Calculated properties

[transition-state theory on r2SCAN+rVV10] W (110), bare, tricarbonyl(cycloheptatriene)molybdenum adsorbed on a full inhibitor layer of aniline (bound by aniline → C6H6N* + ½ H2; 2.7 per nm²), 1.48 nm² slab cell, gas phase at 10 Pa (remark: not checked against measurements; with estimated vibrations): log10 of the equilibrium fractional coverage by the intact molecule, ignoring reactions (250 °C) = -7.5
[transition-state theory on optB88-vdW//r2SCAN+rVV10] non-crystalline HfO2 with 6.7 surface OH groups per square nanometer, tris(cyclopentadienyl)lanthanum adsorbed on a full inhibitor layer of (dimethylamino)trimethylsilane (bound by SiMe3(NMe2) + H* → SiC3H9* + C2H7N; 2.5 per nm²), less one molecule per cell,, 1.19 nm² slab cell, gas phase at 10 Pa (remark: not checked against measurements; one patch of a glass that a learned potential made; with estimated vibrations): log10 of the equilibrium fractional coverage by the intact molecule, ignoring reactions (250 °C) = -0.9